First-principles data

tetragonal Bi1 Ge2 Y2 in P4/mbm / r2SCAN / field gradient Vzz (Bi): -59.8 ×10²¹ V/m² / field gradient's asymmetry (Bi): 0.00 / quadrupole coupling size (Bi): 610 MHz / highest NQR line (Bi): 102 MHz
monoclinic Sr3Cu2P4 (strontium copper phosphide) in C2/m / r2SCAN / field gradient Vzz (Cu): 7.41 ×10²¹ V/m² / field gradient's asymmetry (Cu): 0.80 / quadrupole coupling size (Cu): 39.4 MHz / highest NQR line (Cu): 21.7 MHz
monoclinic Sb1 Se1 Te1 in C2/m / r2SCAN+rVV10 / field gradient Vzz (Sb): -15.6 ×10²¹ V/m² / field gradient's asymmetry (Sb): 0.16 / quadrupole coupling size (Sb): 204 MHz / highest NQR line (Sb): 61.0 MHz / field gradient Vzz (Te): 53.6 ×10²¹ V/m² / field gradient's asymmetry (Te): 0.05
trigonal Ag1 P2 Sc1 Se6 in P-31c / r2SCAN+rVV10 / field gradient Vzz (P): 0.052 ×10²¹ V/m² / field gradient's asymmetry (P): 0.00 / field gradient Vzz (Se): 43.9 ×10²¹ V/m² / field gradient's asymmetry (Se): 0.07
trigonal Ge1 In1 S3 in P-31m / r2SCAN+rVV10 / field gradient Vzz (In): -1.85 ×10²¹ V/m² / field gradient's asymmetry (In): 0.00 / quadrupole coupling size (In): 34.5 MHz / highest NQR line (In): 5.75 MHz / field gradient Vzz (Ge): -7.58 ×10²¹ V/m² / field gradient's asymmetry (Ge): 0.00
modderite (CoAs) / r2SCAN / field gradient Vzz (Co): -0.21 ×10²¹ V/m² / field gradient's asymmetry (Co): 0.47 / quadrupole coupling size (Co): 2.17 MHz / highest NQR line (Co): 0.455 MHz / field gradient Vzz (As): 10.4 ×10²¹ V/m² / field gradient's asymmetry (As): 0.73
orthorhombic CaAu2SnS4 (calcium gold tin sulfide) in I222 / r2SCAN+rVV10 / field gradient Vzz (S): -11.8 ×10²¹ V/m² / field gradient's asymmetry (S): 0.80 / quadrupole coupling size (S): 19.9 MHz / highest NQR line (S): 10.9 MHz
triclinic CuCoIrO6 (copper cobalt iridium oxide) in P-1 / r2SCAN+U / field gradient Vzz (Co): 2.08 ×10²¹ V/m² / field gradient's asymmetry (Co): 0.55 / quadrupole coupling size (Co): 21.1 MHz / highest NQR line (Co): 4.39 MHz